When Zr5C4 [R-3m] is calculated with GGA-PBEsol, the calculated band gap is 0.00 eV. We ran r²SCAN on Cu2HgGeTe2S2 [C2] and found that its volume is 24.0 Å³ per atom.